DFT results

Task: estimate the r²SCAN+U result for heterogenite (CoO2H) [R-3m, #166].
Answer: B/G 2.94, longitudinal speed of sound 8.23 km s⁻¹, transverse sound velocity 3.98 km s⁻¹, average sound velocity 4.48 km s⁻¹, TD 678 K and lower limit of lattice thermal conductivity 2.3 W m-1 K-1

Task: estimate the r²SCAN result for HfFe4Sn [F-43m, #216] (remark: metallic, and in good metals electrons carry most of the heat).
Answer: B/G 1.42, longitudinal speed of sound 4.04 km s⁻¹, transverse sound velocity 2.43 km s⁻¹, average sound velocity 2.69 km s⁻¹, TD 327 K and lower limit of lattice thermal conductivity 0.83 W m-1 K-1

Q: What does r²SCAN give for Mg3Rh2Ag [P4/mmm] (remark: metallic, and in good metals electrons carry most of the heat)?
A: The B/G is 1.92, the longitudinal speed of sound is 5.06 km s⁻¹, the transverse sound velocity is 2.81 km s⁻¹, the average sound velocity is 3.13 km s⁻¹, the TD is 372 K and the lower limit of lattice thermal conductivity is 0.95 W m-1 K-1.

Task: estimate the r²SCAN result for BeAlB [F-43m].
Answer: B/G 1.02, longitudinal speed of sound 11.4 km s⁻¹, transverse sound velocity 7.46 km s⁻¹, average sound velocity 8.17 km s⁻¹, TD 1126 K and lower limit of lattice thermal conductivity 3.1 W m-1 K-1